| formula | symmetry | system | method | remark | result |
|---|---|---|---|---|---|
| monoclinic HgMg<sub>2</sub>CdTe<sub>4</sub> | #8 | - | PBEsol | - | hole conductivity effective mass (directional harmonic mean) 0.157 m0; excess enthalpy over a mechanical mixture of R3m HgCd<sub>3</sub>Te<sub>4</sub> and R3m HgMg<sub>3</sub>Te<sub>4</sub> 1.713 meV per atom |
| monoclinic Mo<sub>2</sub>SSe<sub>2</sub>Te | #12 | - | MGGAC | - | hole conductivity effective mass (directional harmonic mean) 1.230 m0 |
| monoclinic YAgPb<sub>2</sub>S<sub>4</sub> | #10 | - | PBEsol | doubtful | hole conductivity effective mass (directional harmonic mean) 0.377 m0 |
| rhombohedral PbBi<sub>2</sub>Po<sub>4</sub> | #166 | 2D form, 1 layer | r2SCAN+rVV10 | - | hole conductivity effective mass (directional harmonic mean) 0.233 m0 |
| triclinic Mg<sub>3</sub>CdTi<sub>4</sub>N<sub>8</sub> | #1 | - | r2SCAN | - | hole conductivity effective mass (directional harmonic mean) 0.958 m0 |
| rhombohedral Sr<sub>4</sub>Pb<sub>4</sub>S<sub>4</sub>Te<sub>3</sub>Se | #160 | - | r2SCAN | - | hole conductivity effective mass (directional harmonic mean) 0.492 m0; excess enthalpy over a mechanical mixture of R3m SrPbSSe and R3m SrPbSTe 9.099 meV per atom |
| tetragonal MgCdZn<sub>2</sub>S<sub>4</sub> | #121 | - | TASK | - | hole conductivity effective mass (directional harmonic mean) 0.562 m0 |
| triclinic Ag<sub>3</sub>Ga<sub>2</sub>AlSeS<sub>5</sub> | #1 | - | r2SCAN | - | hole conductivity effective mass (directional harmonic mean) 0.616 m0; excess enthalpy over a mechanical mixture of I-4 Ag<sub>3</sub>Ga<sub>2</sub>AlSe<sub>6</sub> and I-4 Ag<sub>3</sub>Ga<sub>2</sub>AlS<sub>6</sub> 4.895 meV per atom |